Computed values

Within ωB97M-V//ωB97X-D3(BJ), the reactant complex of the gas-phase insertion Pt(MeCp)(CH3)3 + GeH2 → Pt(GeH2CH3)(MeCp)(CH3)2 (singlet) (remark: not checked against measurements) is found to have an enthalpy at 298 K relative to the separated reactants of -109.1 kJ/mol.

Within r2SCAN+rVV10, a Mo atom (in Cl2MoO2; bonded to 2 O and 2 Cl, and to Cl of the surface) of reacted MoO2Cl2 (turned into Cl3MoO2 (with Cl from the slab, on Si)) on Si₀.₅Ge₀.₅(100)-(2×1):Cl with one Cl per dimer atom (coverage = 0.82/nm2) (remark: one random arrangement of the alloy; other products may be lower) is found to have a shortest bond length Mo-O of 1.65 Å, a longest bond length Mo-O of 1.89 Å, a shortest bond length Mo-Cl of 2.26 Å, a longest bond length Mo-Cl of 2.29 Å, a bond length Mo-Cl (to the surface) of 2.36 Å and a height above the adsorbate-free surface's top heavy atom of 1.0 Å.

A Zn atom (bonded to 4 O at 1.93 to 1.99 Å) (the lower in coupling of 2 such) in amorphous gallium zinc oxide with an atomic Ga:Zn ratio of 1:5 (pristine, quenched model 4) was studied in r2SCAN (remark: such values missed their lab check; a learned potential made the glass), where its quadrupole coupling C_Q of ⁶⁷Zn equals 14.1 MHz and its field-gradient asymmetry η equals 0.63.

Within r2SCAN, the Al-Co pair (Al on Cu's site and Co on Cu's site) in Cu (Fm-3m) (108-site supercell, 3.57 Å apart, on lattice sites 3.57 Å apart, sharing 4 host neighbours) (remark: this method missed its lab check on indium's pairs in Cu and Ag; a lower filling of the d orbitals may be missing) is found to have a binding energy (positive if they attract) of 0.008 eV.